organosilicate glass (SiCOH) with one methyl group to three Si (modelled as Si30C10O55H30), reaction Si-O + CH3OH → Si-OCH3 + H-O of one molecule with one Si-O bond, at one 1.62 Å bond picked as typical, with the attacked Si bonded to 4 O, and the leaving O to 2 Si at an angle of 136° to the bond / r2SCAN on r2SCAN+rVV10 geometries (remark: barely checked against measurements; the glass is a bond-switching model; probably about 0.2 eV too low, to judge by coupled cluster on molecules; the highest of 2 saddles) / ΔE‡ (relative to the separated gas molecule and glass): 1.82 eV / Ea (from the molecule's lowest state next to the bond): 1.54 eV
GaInZnO4 (R3m), oxygen vacancies, ordered configuration, O site (1 Ga, 3 In neighbors), charge state q = 0, n_def = 1 × 10²⁰ cm⁻³ / HSE06 (partly with r2SCAN force constants) + T-matrix and Boltzmann transport (remark: the same calculation in r2SCAN missed its lab check; the real, disordered material conducts heat much less well; a lower structure may have been missed; this charge state may not be the stable one) / c-axis lattice thermal conductivity κL at room temperature: 13.5 W m⁻¹ K⁻¹
amorphous form of GaF3, reaction Ga(C2H5)* + 2 F* → Ga vacancy + GaF2(C2H5)(g) at a top Ga atom (originally bonded to 5 F), 1.39 nm^2 surface supercell / ωB97M-V//r2SCAN+rVV10 (remark: not checked against measurements; one site of one small amorphous model) / energy change on desorption of the etch product: 3.24 eV
8-formula-unit perovskite BaTiO3 cell containing 1 In and 1 Ta in place of Ti atoms, most stable arrangement identified, unstressed, Cm (No. 8), pseudo-cubic frame a ≤ b ≤ c, mechanically clamped monodomain at 0 K / PBEsol (remark: the same calculation in r2SCAN+rVV10 missed its lab check; the cell is polar, so this may be a frozen ferroelectric's response) / isotropic average of the static dielectric tensor: 53.5 / static k-value in the a direction: 65.7 / static relative permittivity along the b axis: 65.7 / static dielectric constant along c: 29.0
Mo3Si (Pm-3n), vacancy-mediated migration of Hf, Mo-site species + V_Mo pair, chemical-potential range cut off by elemental precipitation or spontaneous vacancies, stability against other compounds not imposed / optB86b-vdW on r2SCAN geometries (remark: the same calculation in r2SCAN missed its lab check; diffusion in real samples may be far faster) / Q with thermal equilibrium vacancies (Mo-rich limit): 5.13 eV / Q with thermal equilibrium vacancies (Si-rich limit): 4.72 eV
antipolar orthorhombic (Pbca) HfO2 with Y on 12.5% of the cation sites and compensating vacancies on 3.12% of the O sites, with the dopants clustered on neighbouring sites, Hf28Y4O62 supercell, zero stress / r2SCAN+rVV10 / effective coordination number of yttrium: 6.4 / mean Y bond length: 2.271 Å / effective coordination number of hafnium: 6.5 / mean Hf bond length: 2.123 Å / effective coordination number of oxygen: 3.4 / mean O bond length: 2.134 Å
transition state of the gas-phase oxygen transfer NbCp(CO)3 + N2O → NbOCp(CO)3 + N2, reaction path with 2S+1 = 1 / ωB97X-D3(BJ) / modulus of the imaginary frequency ω‡: 478 cm-1 / r(Nb-N) for the shorter additional inter-reactant bond: 2.23 Å / Nb–N Mayer bond order (shorter extra bond linking the reactants): 0.63 / d(Nb–N) of the longer extra bond linking the two reactants: 2.56 Å / MBO(Nb–N) for the longer additional inter-reactant bond: 0.18 / sum of Hirshfeld atomic charges Σq over the fragment from reactant 1: 0.66 e
bare, unpassivated (-111) surface of the monoclinic polymorph of ZrO2, N atom (in C2H6N; bonded to 2 C, and to Zr of the surface; N-C 1.44 to 1.45 Å, N-surface Zr 2.09 Å) of the adsorbed product of the step Hf(NMe2)3* → Hf(NMe2)2* + NMe2* (earlier: Hf(NMe2)4 dissociates at its bond to NMe2), areal coverage of 0.75 per square nanometer / r2SCAN on r2SCAN+rVV10 geometries (remark: the product may have lower forms) / Bader atomic charge q(N) in the electronic ground state: -1.29 e / Bader charge on core-ionised N, counting the hole's positive charge: -1.20 e / core-hole-induced increase in the adsorbate's Bader electron count (overestimates CT): 0.30
zinc-blende SiC, missing C atom, total spin moment of 1 μB in the +1 charge state and 0 μB in the 0 charge state / DD-r2SCAN / trap level Et − Ev (0/+1): 2.06 eV / trap depth Ec − Et (0/+1): 0.54 eV
Co on the Si site at the coincidence interface between tetragonal WSi2(110) and Ti-terminated TiN(111), most stable solute position, Γ = 1/0.71 atoms/nm², 4:9 interface supercell, twisted by 0.2°, TiN lattice strained 1.2% and 0.4% / r²SCAN (remark: an idealized interface, with no sites tried inside the TiN; may not be fully relaxed) / distance from the Co solute to the nearest Si atom: 2.46 Å / distance from the Co solute to the nearest Ti atom: 2.56 Å / distance from the Co solute to the nearest W atom: 2.66 Å / distance from the Co solute to the nearest N atom: 3.34 Å / net atomic charge of the Co solute (Bader): -0.37 e / μ_Hirshfeld(Co solute): 1.63 μB
cassiterite (SnO2), Ru at the Sn position, charge 0, spin 1, about D2h symmetry, nucleus: O with 3 Sn at 2.06 to 2.07 Å, 4.25 Å from the atom with the most spin, mean of 8 alike / r2SCAN on HSE06 geometries / ¹⁷O NQCC: 6.38 MHz / atomic spin population (Voronoi partitioning): 0.003 electrons
amorphous In-Zn oxide (In:Zn = 1:3), Zn atom (bonded to 4 O; 3.53 Å from the defect) at two interstitial H from a split H2 (charge 0; as one H on metal and a hydroxyl; the metals nearest to either H are Zn at 1.6 Å, Zn at 1.7 Å, Zn at 2.5 Å, Zn at 2.5 Å and In at 2.7 Å) / HSE06 on r2SCAN geometries (remark: such values missed their lab check; a learned potential made the glass; includes a lasting rearrangement of the glass) / ⁶⁷Zn NQCC (C_Q): -19.8 MHz
amorphous In-Zn mixed oxide with a molar In-to-Zn ratio of 5:1, In atom (bonded to 5 O; 2.71 Å from the defect) at an O vacancy (charge +2; the missing O was bonded to 3 In; nearest metals In at 2.1 Å, In at 2.1 Å, In at 2.7 Å, Zn at 3.0 Å and In at 3.8 Å) / HSE06 on r2SCAN geometries (remark: such values missed their lab check, which had only other elements; a learned potential made the glass) / ¹¹⁵In quadrupole coupling C_Q (eQV_zz/h): -339 MHz
amorphous HfO2 with 6.7 OH per nm², N atom (in C12H33HfN4; bonded to 2 C and Hf; one of 3 alike) of reacted Hf(NEtMe)4 (turned into C12H33HfN4 (with H from the slab, on O)), coverage 0.42 per nm² / PBEsol ΔSCF on r2SCAN+rVV10 geometries (remark: its lab check passed, but had no case like this; one small patch, and a learned potential made the glass; other products may be lower) / N 1s binding energy (referenced to the vacuum level of the adsorbate-free surface, calibrated to one measured line): 401.73 eV
reaction cyclo[C(CH3)(SiCl2)CHCHCHCH]* → cyclo[C(CH3)(SiCl)CHCHCHCH]* + Cl* on Si-terminated ZrSi2(021) (axes c < a < b) / rev-vdW-DF2 / Si-Cl bond length in the transition state (breaking bond): 2.70 Å / ν‡ (magnitude of the imaginary frequency, fixed slab): 77 cm-1 / Bader charge on the adsorbate in the transition state (net): -1.75 e / ΔE_ZPE‡ for the forward reaction: -0.02 eV
aqueous conversion of [Mg(C2H3O2)(OH)(H2O)4] (octahedral, singlet, ligand bound by 1 carboxyl O) to [Mg(C2H3O2)(OH)(H2O)3] (octahedral, singlet, ligand bound by 2 carboxyl O), balanced by liquid water; ligand, in any protonation state: acetate / r2SCAN-D4/SMD//B3LYP-D4 with no outer waters (remark: not checked against measurements) / standard Gibbs free energy change at 25 °C: 1.1 kJ/mol
wurtzite Al0.75Sc0.25N with silicon substituted on 6.25% of cation sites and a compensating cation-vacancy concentration of 2.08% of cation sites, (0001) film, biaxial strain ε = 0%, one Al32Sc12Si3N48 quasirandom cell, lowest-lying unconstrained +P to −P path found, 48 f.u. / LDA (remark: not checked against measurements) / ferroelectric switching energy barrier: 69.3 meV per formula unit
borophosphosilicate glass with three B and two P to 14 Si (modelled as Si28B6P4O75), reaction B-O + H2S → B-SH + H-O of one molecule with one B-O bond, at one 1.35 Å bond picked as typical, with the attacked B bonded to 3 O, and the leaving O to 1 B and 1 Si at an angle of 142° to the bond, with the molecule beside it, before it reacts / r2SCAN+rVV10 (remark: the glass is a bond-switching model) / partial charge of the attacked boron from Bader analysis: 2.43 e / Bader charge of the leaving oxygen: -1.62 e / Bader effective charge of the S atom originating from the molecule: 0.13 e / QTAIM charge of the transferred H atom: -0.06 e
amorphous In-Ga-Zn oxide (In:Ga:Zn = 3:2:1), O atom (bonded to 3 In and 1 Zn at 2.07 to 2.29 Å), defect-free, quenched sample 6 / LAK on r2SCAN geometries (remark: such values missed their lab check; a learned potential made the glass) / nuclear quadrupole coupling constant C_Q of ¹⁷O: 1.70 MHz
interstitial silver near the interface between amorphous Al2O3 and the underlying amorphous InGa3Zn2O8, d = 1.5 Å into a-InGa3Zn2O8 (interface 2), coordination 4 O for charge +3 and 3 O + 1 Zn for charge +1 / r²SCAN (remark: one site in one model; shallow levels aren't counted; includes a wider rearrangement of the stack; the defect moves or rebonds away from this site) / thermodynamically stable charge state with EF at the valence band maximum of amorphous InGa3Zn2O8: 3 e / stable charge state with the Fermi level at the conduction band minimum of a-InGa3Zn2O8: 1 e
Si2CN4 (Aea2), Sc at the C position / r²SCAN (remark: this charge state isn't settled) / QTAIM charge of the Sc atom with the defect in the +3 charge state: 1.87 e / QTAIM charge of the Sc atom with the defect in the +2 charge state: 1.90 e / QTAIM charge of the Sc atom with the defect in the +1 charge state: 1.86 e / QTAIM charge of the Sc atom with the defect in the 0 charge state: 1.85 e / QTAIM charge of the Sc atom with the defect in the -1 charge state: 1.89 e / QTAIM charge of the Sc atom with the defect in the -2 charge state: 1.94 e
amorphous In-Ga-Zn oxide (In:Ga:Zn = 2:3:1), In atom (neighbours O at 2.14, 2.16, 2.19, 2.24, 2.29 and 2.56 Å; nearest metal Ga at 2.91 Å), defect-free, quenched sample 5 / r²SCAN (remark: not checked against measurements; a learned potential made the glass) / In 1s XPS binding energy shift (initial-state approximation) referenced to the mean of all In sites in the defect-free film: 0.14 eV
RhAl (Pm-3m), I trapped at a vacancy of Al / PBEsol on rescaled r2SCAN geometries (remark: not checked against measurements; the small cell strains the interstitial, raising its energy) / log10 of the vacancy concentration per host atom required to trap 50% of the I at 100 °C: -103.1 / log10 of the vacancy concentration per host atom required to trap 50% of the I at 400 °C: -57.1 / log10 of the vacancy concentration per host atom required to trap 50% of the I at 800 °C: -35.7
free-standing monolayer 1H-MoS2 at 2% biaxial tension with two S vacancies, one in each face and as close as possible, plus one adsorbed Ta atom, at the site where it adsorbs / r2SCAN+rVV10 / Bader charge of Ta: 0.86 e / atomic moment of tantalum by Hirshfeld analysis: 0.01 μB / net spin moment: 1 μB / nearest-neighbour Ta–Mo distance: 2.50 Å / nearest-neighbour Ta–S distance: 2.69 Å
Co on the Ni site at the Σ3 (111)[1-10] symmetric tilt grain boundary of CsCl-type NiAl, solute coverage of 1.76 nm⁻² / LDA + Landauer transport (remark: the same calculation in r2SCAN missed its lab check on pure metals' clean boundaries; what a magnetic solute adds depends strongly on the functional; the functionals differ on the solute's moment; may not be converged; its magnetic state is unsure) / AR_↑: 1.46 fΩ m² / spin-down channel area-specific resistance: 1.46 fΩ m²
gaseous AlH(OMe)2, name: hydridodimethoxoaluminium / G0W0@ωB97X-D3(BJ)//ωB97X-D3(BJ) / vertical ionization energy from occupied level 1 (counted from the HOMO, degenerate levels as one): 10.7 eV
Mg-doped wurtzite ZnS with Mg on 50% of cation sites, 0 GPa, one Zn24Mg24S48 quasirandom supercell, spatially uniform +P to −P switching through P6_3/mmc / HSE06 on r2SCAN+rVV10 geometries / calculated band gap (at the transition state): 2.92 eV
corundum (Al2O3), complex of Zn at the Al position and Ca at the Al position, energetically preferred configuration in each charge state / HSE06 (remark: not checked against measurements) / V_rel (q = 0): 18.6 Å3 / strain derivative of the formation energy in charge state 0 under tensile biaxial strain in the (001) plane: -489 meV/% / dE_f/dε for uniaxial stress ∥ [100] (ε > 0 in tension, q = 0, min. over orientations): -248 meV/% / rate of change of the formation energy with uniaxial-stress tensile strain along [100], q = 0, highest value over orientations: -121 meV/%
SiO2(101) (α-cristobalite, 4.9 single silanols/nm²), band of the Mo-O stretch of O bonded to Mo and Si (mixed with the Si-O stretch of O bonded to Mo and Si; one mode per cell) at the reacting site before the step O-MoCl4* + SiH4 → O-MoHCl3* + SiH3Cl (earlier: MoCl5 binds at O-H and loses Cl as HCl), supercell cross-section 1.6 nm² / PBEsol (remark: not checked against measurements) / IIR per cell (E ⊥ surface): 370 km/mol
BN in the cubic F-43m structure with 6.25% of the N atoms replaced by Se (5.3×10²¹ cm⁻³), periodically repeated neutral dopants, lattice constants fixed at the undoped r2SCAN values, no SOC / HSE06 on r2SCAN geometries (remark: not checked against measurements) / number of conduction-band electrons per donor: 1 / calculated forbidden energy gap of the dopant-free host: 5.787 eV
HfZrO4 (Pc), La on Zr's site next to Ta on Hf's site, polar orthorhombic phase, Hf and Zr in alternate (001) planes, charge +1, spin 1/2, about C1 symmetry, nucleus: Zr with 7 O at 2.02 to 2.27 Å, 2.12 Å from the atom with the most spin / r2SCAN on HSE06 geometries (remark: a lower, rearranged state exists; the isotropic part lacks core polarization; in a test radical the isotropic part was over 25% off the all-electron value) / ⁹¹Zr dipolar hyperfine term T (A∥ = a_iso + 2T): -0.88 MHz
the gas-phase ion-pair formation e⁻ + MnCp(NH2) → MnCp⁺ + NH2⁻ + e⁻ / CCSD(T)//ωB97X-D3(BJ) (remark: not checked against measurements) / reaction threshold energy from thermochemistry at 0 K: 9.39 eV